DFT results

r²SCAN+rVV10 predicts that trigonal AgScP2Se6 [No. 163] has a reaction energy for release of solid selenium of 0.27 eV per Se atom and a first-stage gravimetric selenium release capacity of 49.0 %. r²SCAN+rVV10 gives orthorhombic Cs3Y7Se12 [No. 58] (remark: the crystal is unstable) a reaction energy for release of solid selenium of 2.74 eV per Se atom. r²SCAN+rVV10 predicts that rhombohedral InSiSe3 [No. 148] has a reaction energy for release of solid selenium of 0.89 eV per Se atom and a first-stage gravimetric selenium release capacity of 41.6 %. r²SCAN+rVV10 gives orthorhombic BiAlSe3 [No. 40] (remark: the crystal is unstable) a reaction energy for release of solid selenium of -0.45 eV per Se atom.